Computed values

We ran PBEsol on Al substituting for Si (Al_Si) in beta-yttrium disilicate [C2/m] (1 out of 6) and found that its substitution energy is 2.69 eV.
We ran optB88-vdW on Mg substituting for Ga (site 5 of 5) in Ga5AlSb6 [P1] (1 in 10) (remark: doubtful: it includes the strain energy of another functional's geometry) and found that its substitution energy is 0.10 eV.
We ran PET-OMat-S (machine-learned potential) on Pd substituting for Ag (Pd_Ag) (site 2 of 3) in AuAg5 [P-3m1] (1 out of 20) and found that its substitution energy is -0.29 eV.
When Ga substituting for Si (Ga_Si) (site 3 of 4) in ordered Sn0.125Si0.875 [P-4m2] (1 out of 28) is calculated with r²SCAN (remark: doubtful: it includes the strain energy of another functional's geometry), the substitution energy is 0.43 eV.
We ran r²SCAN on Sb substituting for Ge (Sb_Ge) (site 1 of 2) in ordered GeS0.5Te0.5 [Cm] (1 out of 18) (remark: doubtful: it includes the strain energy of another functional's geometry) and found that its substitution energy is 0.53 eV.
We ran PET-OMat-S (machine-learned potential) on Hg substituting for Ga in Ga2AlAs3 [Imm2] (1 in 10) and found that its substitution energy is 1.33 eV.
We ran PBEsol on O substituting for N in wurtzite GaN [P63mc] (under -0.75% of biaxial strain in the (0001) plane, 1 in 18) and found that its substitution energy is -0.58 eV.
When Ag substituting for Cu in MgCu2 [Fd-3m] (1 in 16) is calculated with PBE, the substitution energy is 0.24 eV.
We ran PBEsol on Co substituting for Cr (Co_Cr) in WCrSi4 [C2/m] (1 out of 6) and found that its substitution energy is 1.08 eV.
We ran LDA on B substituting for Si (site 4 of 4) in SnSi4Ge5 [Cm] (1 in 12) (remark: doubtful: it includes the strain energy of another functional's geometry) and found that its substitution energy is 0.80 eV.
We ran PBE on B substituting for C (B_C) in Y2CH2 [P-3m1] (1 out of 6) (remark: doubtful: it includes the strain energy of another functional's geometry) and found that its substitution energy is 1.64 eV.
When Zn substituting for Al (Zn_Al) in ordered Ti3In0.5Al0.5C [P4/mmm] (1 out of 4) is calculated with PBE (remark: doubtful: it includes the strain energy of another functional's geometry), the substitution energy is 0.29 eV.